Simulation summary

Task: estimate the HSE06 on r2SCAN+rVV10 geometries result for a 4-layer stack of H-MoTe2 in AbA CaC AcA CaC stacking (stacking sequence read from the bottom up, capital letters denote anions) (remark: not checked against measurements).
Answer: ΔV (electrostatic potential averaged over atomic sites, layer 2 − layer 1, counted from the bottom) 58.1 mV, ΔV (electrostatic potential averaged over atomic sites, layer 3 − layer 2, counted from the bottom) 1.2 mV and ΔV (electrostatic potential averaged over atomic sites, layer 4 − layer 3, counted from the bottom) -8.4 mV

Task: estimate the B2GP-PLYP-D3(BJ)//ωB97X-D3(BJ) result for the gas-phase DEA reaction TeHF + e⁻ → TeH + F⁻ (remark: not checked against measurements).
Answer: thermodynamic threshold (T = 0 K) -0.04 eV

Q: What does RPBE + transition-state theory with r2SCAN vibrations give for paired Hf and Si vacancies in hafnium monosilicide (HfSi) in Pnma, no. 62 (remark: the same calculation in r2SCAN missed its lab check on diffusion in compounds; a lower path may exist)?
A: The log10 D_d ∥ a (defect diffusivity in cm²/s, T = 300 °C) is -19.3.

Q: What does rev-vdW-DF2//r2SCAN+rVV10 give for the removal of one surface atom as ZnCl2(g) on rearranged OH-bearing amorphous InGaZnO4 surface at an adsorbed HCl coverage of 1.7 nm⁻² (surface area of 1.16 nm² per cell) (remark: not checked against measurements; a rebuilt layer, which a real surface needn't reach; an upper bound; one patch of a glass that a learned potential made)?
A: The ΔE_removal at the most favorable site found, with any ligands drawn from the surface is 3.72 eV.

Task: estimate the scalar-relativistic CCSD(T) result for the isolated neutral As–Xe diatomic system (lowest electronic state found, relative to the separated-atom limit) (remark: not checked against measurements).
Answer: interaction energy at a separation of 3.75 Å 0.028 eV

Task: estimate the ωB97M-V without VV10//ωB97X-D3(BJ) result for gaseous CoH(CO)4 (name: tetracarbonylhydridocobalt).
Answer: molecular dipole moment 0.53 D

Task: estimate the DD-RSH-CAM result for Cr on Al's site in AlSb in F-43m (remark: this charge state isn't settled).
Answer: closest chromium–antimony distance, charge state +1 2.71 Å, off-centre displacement of the Cr atom at charge +1 0.14 Å, closest chromium–antimony distance, charge state 0 2.69 Å, off-centre displacement of the Cr atom at charge 0 0.06 Å, closest chromium–antimony distance, charge state -1 2.71 Å and off-centre displacement of the Cr atom at charge -1 0.01 Å

Q: What does harmonic transition-state theory on rev-vdW-DF2 give for the surface reaction Al(CH3)3* + CuCl* ⟶ Al(CH3)3Cl* + Cu* on the Al-terminated (001) slab of θ-phase CuAl2 (remark: this method missed its lab check on barriers)?
A: The 200 °C forward rate constant per site at unit coverages, log10(k/s⁻¹) is 7.8, the 300 °C forward rate constant per site at unit coverages, log10(k/s⁻¹) is 8.6 and the 400 °C forward rate constant per site at unit coverages, log10(k/s⁻¹) is 9.1.

Q: What does rev-vdW-DF2 give for CH3NH on MnP-type RhSi(011), Si-terminated, in the b < a < c axis setting?
A: The adsorbate net charge from Bader charge analysis is -0.69 e, the adsorption-induced work function change at a coverage of one adsorbate per 1.58 nm² is -0.27 eV and the ω_max of the adsorbate (harmonic) is 3452 cm^-1.

Task: estimate the scalar-relativistic r2SCAN result for the isolated neutral Rb–Te diatomic system (lowest electronic state found, classical scattering, repulsive part of the potential, Te projectile on a stationary Rb target, lab-frame energy) (remark: not checked against measurements).
Answer: nuclear stopping cross-section S_n(E) at E = 249 eV 675 eV Å², nuclear stopping cross-section S_n(E) at E = 748 eV 1230 eV Å², nuclear stopping cross-section S_n(E) at E = 2493 eV 2220 eV Å² and nuclear stopping cross-section S_n(E) at E = 7479 eV 3490 eV Å²

Q: What does RPBE//r2SCAN+rVV10 give for the reaction OH(surface) + HF(g) → F(surface) + H2O(g) on one-OH-one-H-per-dimer Si(100)-(2×1) with all OH on the same side of the row, after 2.5 nm⁻² of the OH is displaced by F (surface area of 1.18 nm² per cell) (remark: r2SCAN+rVV10 missed its lab check on metals)?
A: The mean reaction energy between zero coverage and this coverage is -0.39 eV and the average reaction energy from 1.7 per nm² to this coverage is -0.39 eV.

Q: What does B2GP-PLYP-D3(BJ)//ωB97X-D3(BJ) give for gaseous GeClI2 (name: chlorodiiodogermyl radical) (remark: not checked against measurements; probably a little low, as the bonds to iodine come out too short)?
A: The electron affinity at the fixed neutral geometry is 2.90 eV and the vertical detachment energy of the anion is 4.05 eV.